DFT results

## K₂(IO₃)(NO₃) in R3, no. 146
DFT-r2SCAN results
largest coupling of a shear thickness vibration: 16.9 %

## K₂NbO₃(OH) in Pc, no. 7
DFT-r2SCAN results
largest coupling of a shear thickness vibration: 54.3 %
largest transverse coefficient e31,f of a clamped film: 7.75 C/m²
largest harvesting figure e31,f²/ε: 57.8 GPa

## Na₅PS₄Cl₂ in Amm2, no. 38
r2SCAN+rVV10 results
largest coupling of a shear thickness vibration: 54.7 %

## NaBaCoH6 in F-43m
DFT-PBEsol results
largest coupling of a shear thickness vibration: 12.0 %
largest transverse coefficient e31,f of a clamped film: 0.55 C/m²
largest harvesting figure e31,f²/ε: 3.3 GPa

## NaLi₃I₄ in Pca2₁, no. 29
r2SCAN+rVV10 results
largest coupling of a shear thickness vibration: 26.6 %
largest transverse coefficient e31,f of a clamped film: 0.46 C/m²
largest harvesting figure e31,f²/ε: 3.8 GPa

## CaSiN2 in I-42d
DFT-PBEsol results
largest coupling of a shear thickness vibration: 21.2 %
largest transverse coefficient e31,f of a clamped film: 2.89 C/m²
largest harvesting figure e31,f²/ε: 49.7 GPa

## Ga₂O₃ in Cc, no. 9
DFT-PBEsol results
largest coupling of a shear thickness vibration: 16.6 %
largest transverse coefficient e31,f of a clamped film: 1.73 C/m²
largest harvesting figure e31,f²/ε: 17.2 GPa

## Li₂CaSiO₄ in Cm, no. 8
DFT-PBEsol results
largest coupling of a shear thickness vibration: 19.8 %
largest transverse coefficient e31,f of a clamped film: 1.52 C/m²
largest harvesting figure e31,f²/ε: 22.0 GPa

## Sr₄Ga₃Al₃O₁₂Te in P4̄3n, no. 218
DFT-r2SCAN results
largest coupling of a shear thickness vibration: 4.7 %
largest transverse coefficient e31,f of a clamped film: 0.46 C/m²
largest harvesting figure e31,f²/ε: 2.2 GPa

## Na₂BaSiO₄ in I4̄2m, no. 121
DFT-PBEsol results
largest coupling of a shear thickness vibration: 3.9 %
largest transverse coefficient e31,f of a clamped film: 0.83 C/m²
largest harvesting figure e31,f²/ε: 5.1 GPa

## BaGa₂O₄ in I4̄, no. 82
DFT-PBEsol results
largest coupling of a shear thickness vibration: 13.1 %
largest transverse coefficient e31,f of a clamped film: 0.93 C/m²
largest harvesting figure e31,f²/ε: 9.1 GPa

## KBH4 in R3m
DFT-r2SCAN results
largest coupling of a shear thickness vibration: 17.7 %

## Li₂HgCl₄ in I4̄2m, no. 121
DFT-PBEsol results
largest coupling of a shear thickness vibration: 15.3 %
largest transverse coefficient e31,f of a clamped film: 0.34 C/m²
largest harvesting figure e31,f²/ε: 1.7 GPa

## RbVB₂O₆ in Cc, no. 9
DFT (LDA) results
largest coupling of a shear thickness vibration: 12.7 %
largest transverse coefficient e31,f of a clamped film: 0.75 C/m²
largest harvesting figure e31,f²/ε: 9.0 GPa